Computed values

w-BN [P63mc]
functional: PBE0@PBE
theoretical E<sub>gap</sub>: 7.22 eV
experimental value: BN (phase not stated): band gap 6.4 eV (300 K, indirect)

monoclinic ordered Au<sub>2</sub>As<sub>2.5</sub>P<sub>0.5</sub> [Cm, No. 8]
functional: HSE06
theoretical E<sub>gap</sub>: 0.37 eV